Simulation summary

an As vacancy with added 2 H near the interface of Al2O3 on Ga-terminated GaAs(001), 1.7 Å into the GaAs from interface 1, the upper cation-terminated (001) face of GaAs against Al2O3 by HISS (remark: one site in one model; shallow levels aren't counted; includes a wider rearrangement of the stack) -> most stable defect charge state with the Fermi energy at the valence-band maximum of GaAs 1 e, q(E_F = E_CBM), GaAs -1 e